Simulation summary

Compound & Space group & Case & Functional & Remark & Energy of formation [eV] \\
\hline
Ge2Si & Pmm2 & neutral Ge vacancy (site 5 of 8), 48-atom cell, Si-rich & DFT-PBEsol & - & 2.8 \\
LaAu10Ag2 & P-1, no. 2 & neutral interstitial H, 26-atom cell, μi = μi(pure element) & DFT-r2SCAN & - & 0.7 \\
LaPt3Sn & P4mm, no. 99 & neutral Pt vacancy (10-fold site), 30-atom cell, μi = μi(pure element) & r²SCAN+SOC & doubtful: it includes the strain energy of another functional's geometry & 1.5 \\
Cr2TiO4 & Fddd & neutral Cr vacancy, 28-atom cell, from the pure elements & DFT-r2SCAN & - & 2.4 \\
InGaS3 & P61, no. 169 & neutral S vacancy (site 2 of 3), 30-atom cell, μi = μi(pure element) & DFT-PBEsol & - & 2.0 \\
B2S2O9 & - & neutral O vacancy (site 5 of 5) in a sheet, 52-atom cell, μi = μi(pure element) & MACE-MPA-0 (machine-learned potential) & doubtful: the cell isn't fully relaxed & 1.9 \\
Mg5In4Ga & P4/mmm, no. 123 & neutral Mg vacancy (site 3 of 3), 40-atom cell, μi = μi(pure element) & DFT-r2SCAN & - & 0.6 \\
Cd7ZnSe5Te3 & Pm & neutral Te interstitial, 32-atom cell, from the pure elements & DFT-PBEsol & - & 1.8 \\
CaAuAl4Ge2 & R-3m, no. 166 & neutral interstitial C, 32-atom cell, μi = μi(pure element) & DFT-HSE06 & doubtful: it includes the strain energy of another functional's geometry & 3.3 \\
Mg15Sb & P-6m2, no. 187 & neutral Mg vacancy (site 5 of 5), supercell size: 48 atoms, chemical potential limit: Sb-rich & DFT-r2SCAN & - & 0.7 \\
Ca2AgZn3Sn4 & P-4m2, no. 115 & neutral Sn vacancy (site 1 of 3), 30-atom cell, μi = μi(pure element) & DFT-PBEsol & doubtful: it relaxed to a cell whose proportions differ from the given one's by over 8% & 0.4 \\
Pd3Cu5 & Cmmm, no. 65 & neutral Cu vacancy (site 3 of 3), supercell size: 32 atoms, chemical potential limit: Pd-rich & SevenNet-l3i5 (machine-learned potential) & - & 0.9 \\